Simulation summary

Calculations on Al1 Cr2 Cu1 Te6 (R3) with MACE-MPA-0 (machine-learned potential) yield a formation enthalpy of -0.21 eV/atom.
With DFT-PBEsol, we obtain for ordered Mg<sub>0.75</sub>Zn<sub>0.25</sub>O (Imm2) (uniaxial strain ε = -2% along [100]) an atomic volume of 11.2 Å3/atom.
Calculations on ordered In<sub>1.5</sub>Al<sub>0.5</sub>O<sub>3</sub> (Cm) with revPBE (remark: doubtful: it includes the strain energy of another functional's geometry) yield a formation enthalpy of -1.62 eV/atom.
Calculations on ordered RuGe<sub>0.5</sub>Si<sub>0.5</sub> (Pmn2<sub>1</sub>) with MS2 yield a near-Fermi-level density of states (DOS, window half-width ≈ 0.2 eV) of 0.655 states/eV per atom.
With PBE+D3(BJ), we obtain for 1T-hafnium diselenide (P-3m1) a c<sub>33</sub> of 46.32 GPa, a c<sub>44</sub> of 14.32 GPa and a ν<sub>H</sub> of 0.204.
With WC, we obtain for Zr2TiNiSi4 (Pm) a near-Fermi-level density of states (DOS, window half-width ≈ 0.2 eV) of 0.500 states/eV per atom.
With DFT-r2SCAN, we obtain for ordered Ge<sub>0.125</sub>Si<sub>0.875</sub>C (R3m) a formation enthalpy of -0.26 eV/atom.
With HSE06@PBE, we obtain for Al3 As1 Ga1 Sb3 (Cm) (biaxially strained by -1% in the (100) plane) a calculated lowest direct band-gap energy E<sub>dir</sub> of 1.142 eV.
With HSE06@PBE, we obtain for a sheet of MoSSe (+2.4% biaxial strain in its plane) an E<sub>vac</sub> − E<sub>VBM</sub> of 5.74 eV.
Calculations on LaLuO3 (P3m1) with DFT-PBE yield an atomic volume of 14.6 Å3/atom.
With DFT-PBE, we obtain for ordered Sn<sub>0.25</sub>Ge<sub>0.125</sub>Si<sub>0.625</sub> (Pmm2) a min. optical phonon freq. at Γ (imag. as negative) of 61.91 1/cm.
With WC, we obtain for ScTaV2Re2 (Imm2) (at 12 GPa) a near-Fermi-level density of states (DOS, window half-width ≈ 0.2 eV) of 0.456 states/eV per atom.
Calculations on Cl1 La1 Te1 (P4/nmm) (uniaxial strain ε = -3.6% along [110]) with DFT-r2SCAN yield an atomic volume of 28.2 Å3/atom.
With DFT-PBE, we obtain for ordered Ge<sub>0.5</sub>Si<sub>0.5</sub>O<sub>2</sub> (P6<sub>3</sub>) (biaxially strained by -0.5% in the (0001) plane) a lattice strain perpendicular to the (0001) planes of 0.149 %.
Calculations on orthorhombic zirconium ruthenium phosphide (uniaxial strain ε = -0.5% along [001]) with DFT-PBEsol yield a near-Fermi-level density of states (DOS, window half-width ≈ 0.4 eV) of 0.542 states/eV per atom, a strain energy E<sub>s</sub> of 0.316 meV/atom and a σ<sub>uniaxial</sub> (tensile > 0) of -1.491 GPa.
Calculations on La1 Li1 P2 Sn1 (Pmmm) with DFT-PBE yield an atomic volume of 21.3 Å3/atom.